ruthenium aluminide (RuAl) [Pm-3m], Ge solute, rich limits set by the pure elements or spontaneous vacancies, ignoring other compounds by optB86b-vdW on r2SCAN geometries (remark: the same calculation in r2SCAN missed its lab check; this route is in doubt) → equilibrium Ea for Ru-vacancy-assisted diffusion from the ground-state site, Ru-rich 5.11 eV, equilibrium activation energy for diffusion by the Al vacancy mechanism, relative to its most stable site (Ru-rich limit) 5.33 eV, equilibrium activation energy for diffusion by the Ru vacancy mechanism, relative to its most stable site (Al-rich limit) 2.17 eV, equilibrium Ea for Al-vacancy-assisted diffusion from the ground-state site, Al-rich 7.41 eV
TiRu [Pm-3m], Al solute, rich limits set by the pure elements or spontaneous vacancies, ignoring other compounds by r²SCAN (remark: this method missed its lab check; this route is in doubt) → equilibrium Ea for Ru-vacancy-assisted diffusion from the ground-state site, Ru-rich 10.33 eV, equilibrium activation energy for diffusion by the Ti vacancy mechanism, relative to its most stable site (Ru-rich limit) 5.03 eV, equilibrium activation energy for diffusion by the Ru vacancy mechanism, relative to its most stable site (Ti-rich limit) 5.49 eV, equilibrium Ea for Ti-vacancy-assisted diffusion from the ground-state site, Ti-rich 6.97 eV